Simulation summary

Compound  Symmetry  Case  Method  Result
w-indium mononitride(10-10)  -  6.2 Å slab  PET-MAD-S 1.6 (machine-learned potential)  surface energy 1.31 J/m²
Sc3AlN4  Pm-3m  -  r²SCAN  volume 10.8 Å³ per atom